HSEsol gives AgLiO (#194) a computed bandgap of 0.00 eV.
DFT (PBE) predicts that Ba3ZrHf2O9 (P4/mmm) has an electron band mass of 0.49 m₀.
DFT (PBE) predicts that chalcopyrite-type NaPN2 ((001) plane strained biaxially by -1.6%) has a computed E_g^dir of 4.722 eV.
PET-OMat-S (machine-learned potential) predicts that Rb3In (#225) (under 6 GPa pressure) has a volume of 36.2 A^3/atom.
DFT (r2SCAN) predicts that PdAuSn8 (#21) (+3% (100) biaxial strain, out-of-plane dimension fixed) has a mean nearest-neighbour (NN) spacing of 2.853 Å, a smallest first-neighbour distance of palladium of 2.824 Å and a maximum distance from Pd to its first-shell neighbors of 2.872 Å.
PET-MAD-S 1.6+D3(BJ) (machine-learned potential) predicts that zinc monoselenide (ZnSe) (#129) ((001) plane strained biaxially by +1.5%) has a lowest ω_opt(Γ) (< 0 if imaginary) of 81.79 cm-1.
DFT-LDA predicts that Zn3Bi2 (Pn-3m) has a formation enthalpy of 0.32 eV per atom.
SevenNet-l3i5 (machine-learned potential) gives Pd3Bi2S2 (R-3m) a formation enthalpy of -0.30 eV per atom.